Computed values

At the HSEsol level, Cs3SbS3 [R3c, No. 161] shows a mean atomic volume of 38.1 Å³ per atom.